Calculated properties

crystal, functional, result
"complex of NV⁻ and a side-position Ge impurity in diamond at an applied strain of (−1, −1, 0)% and a ¹³C concentration of 3%", "Our DFT code (PBE, 216 sites) and PyCCE", nuclear-spin quantum memories per color center 0.956; T2* 0.513 µs
neutral VV center with a back Sn atom in 3C-SiC with 3.25% ¹³C and 0.5% ²⁹Si, r2SCAN hyperfine tensors, nuclear-spin quantum memories per color center 0.495
negatively charged NV center in cubic SiC with Ge at the cap site and ¹³C and ²⁹Si abundances of 3.55% and 4.7% respectively, VASP (PBE) and PyCCE, nuclear-spin quantum memories per color center 0.807; T2* 1.39 µs; Hahn-echo coherence time T2 1.01 ms